Calculated properties

We ran DFT (PBE) on CrCoLa2O6 (P21/c, monoclinic) and found that its magnetization M is 0.30 μB/atom.
When NaBF4 (Cc, monoclinic) is calculated with DFT (PBE), the magnetization M is 0.00 μB/atom.
When NaGe2VO6 (C2/c, monoclinic) is calculated with r2SCAN+rVV10, the magnetization M is 0.00 μB/atom.
We ran r2SCAN+U on VNbO4 (I41md, tetragonal) and found that its magnetization M is 0.33 μB/atom.
When K2LiScF6 (R-3m) is calculated with HSE06 hybrid DFT, the magnetization M is 0.00 μB/atom.
When RhMnH2 (P4/mmm, tetragonal) is calculated with r2SCAN meta-GGA, the magnetization M is 0.00 μB/atom.
When GaNiNaF6 (R3, rhombohedral) is calculated with r2SCAN+U, the magnetization M is 0.00 μB/atom.
When In4IrBa (Pmma, orthorhombic) is calculated with r2SCAN meta-GGA, the magnetization M is 0.00 μB/atom.
We ran r2SCAN meta-GGA on Mn2Sc (Cmcm, orthorhombic) and found that its magnetization M is 0.02 μB/atom.
When NiCa8 (P-6m2, hexagonal) is calculated with r2SCAN meta-GGA, the magnetization M is 0.00 μB/atom.
We ran r2SCAN+rVV10 on MnHgCsCl5 (Imma, orthorhombic) and found that its magnetization M is 0.00 μB/atom.
When YHf3N4 (P63/mmc) is calculated with r2SCAN meta-GGA, the magnetization M is 0.00 μB/atom.